Computed values

Q: What does HSE06 (relaxed in HSE06) give for an O vacancy in amorphous InGaZnO4 of low density (5.24 g/cm³) (168-atom sample no. 4, Fermi level at the conduction band minimum, against ½O2) (remark: a learned potential made the glass; not checked against measurements)?
A: The lowest formation energy plus long-range migration barrier (charge +2) is 4.11 eV.